Within r2SCAN+U, O1-NiO2 (space group P-3m1) is found to have a bulk modulus of 64 GPa.

beta-SeO₂ was studied in r2SCAN+rVV10, where its bulk modulus equals 31 GPa.

Hf₄Cd₃PbN₂ (space group P-3m1) was studied in LDA, where its bulk modulus equals 129 GPa.

Within r2SCAN+rVV10, TcIn26P26Se (space group F-43m) is found to have a bulk modulus of 70 GPa.